DFT results

formula, system, method, remark, result
"TiO₂ (rutile, P4₂/mnm, clean (110) surface)", "ligand transfer O* + PCl3 → O-PCl2* + Cl*, which hands Cl to a top Ti atom (originally bonded to 5 O), A = 1.15 nm² per surface cell", RPBE//r²SCAN+rVV10, not checked against measurements; a higher saddle may lie on the way; a lower path may exist; a spin crossing wasn't calculated; its electronic state is in doubt; other bonds change too; sensitive to the slab's thickness; the saddle covers only a later part of the step, transition-state energy (relative to the separated reactants) 1.30 eV
"α-cristobalite SiO₂(101) with 4.9 F per nm², after adding 4.9 HF per nm²", "recoil ejection of HF from the surface, single trajectory, 1.106 eV kick to the whole HF along the outward normal, not covalently bound, F 1.21 Å below the topmost atom, 1.63 nm² surface cell at 0 K", r²SCAN molecular dynamics, "may be off, as the trajectory didn't conserve energy well", gain in potential energy (at 154.3 fs) 0.82 eV
(10-14) surface of MgCl₂, "reaction Mg(tfac)* + Cl* + Htfac(g) → Mg(tfac)2* + HCl(g) (tfac = trifluoroacetylacetonate) at a top Mg atom (originally bonded to 5 Cl), A = 1.56 nm² per surface cell", HSE06-D3(BJ)//r²SCAN+rVV10, not checked against measurements, reaction energy of the ligand's uptake -0.04 eV
α-Al₂O₃, "point defect In_Al, ground-state configuration in each charge state", HSE06, not checked against measurements, "relaxation volume (charge +1, Fermi level at the valence band top) 11.2 Å³; relaxation volume (charge +1, Fermi level at the conduction band bottom) 19.4 Å³"